DFT results

compound & symmetry & case & functional & result \\
\hline
ruthenium palladium germanide RuPd$_{3}$Ge$_{4}$ & Pm & +3% isotropic strain within the (001) plane & LDA & density of states N(E) averaged over approximately E$_{F}$ ± 0.2 eV 0.435 states/eV per atom \\
indium bismuthide & P4/nmm & -3.6% isotropic strain within the (100) plane & WC & calculated band gap 0.00 eV \\
Sn$_{5}$ZnSe$_{3}$Te$_{3}$ & P3m1 & - & HSE06 & density of states N(E) averaged over approximately E$_{F}$ ± 0.4 eV 0.093 states/eV per atom \\
Sc2PSb & P63/mmc & - & PBEsol & compression modulus 84 GPa \\
C$_{5}$H$_{5}$NO$_{3}$S & P2$_{1}$/c & at p = 6 GPa & HSE06+D3 & calculated band gap 4.16 eV \\
intermetallic MgY$_{2}$Zn$_{2}$Cd$_{2}$ & P1 & - & PET-OMat-S (machine-learned potential) & S-wave velocity of the polycrystalline material 2.026 km/s; θ$_{D}$ from elastic constants 238.7 K \\
As4N6O & Pnnm & - & MACE-MPA-0 (machine-learned potential) & mean atomic volume 17.9 Å³/atom \\
indium aluminum phosphide InAl$_{6}$P$_{7}$ & R3m & ε_[11$\bar{2}$0] = -2%, uniaxial & PBEsol & mean atomic volume 20.9 Å³/atom \\
palladium germanide Pd$_{2}$Ge$_{3}$ & P6$_{3}$/mmc & - & HSEsol & density of states N(E) averaged over approximately E$_{F}$ ± 0.2 eV 0.272 states/eV per atom \\
intermetallic Eu$_{4}$MgIn$_{3}$ & R$\bar{3}$m & - & PBEsol & C$_{13}$ 11.06 GPa; C$_{33}$ 87.21 GPa; C$_{44}$ 16.54 GPa; maximum local spin moment 6.854 Bohr magnetons; Voigt-Reuss-Hill Poisson ratio ν$_{VRH}$ 0.276; longitudinal sound velocity v$_{l}$ (polycrystalline) 2.973 km/s \\
intermetallic NiPd$_{2}$Fe & P4/mmm & - & PBEsol & a 3.776 Å; lattice parameter c 3.630 Å; density 10.51 g cm⁻³; mean NN distance 2.619 Å; minimum first-shell coordination distance d$_{min}$ of Fe 2.619 Å; largest Fe–ligand distance in the first coordination shell 2.670 Å \\
intermetallic Pt$_{2}$ZnAl$_{2}$ & P$\bar{3}$m1 & at p = 8 GPa & rVV10 & density of states N(E) averaged over approximately E$_{F}$ ± 0.2 eV 0.314 states/eV per atom \\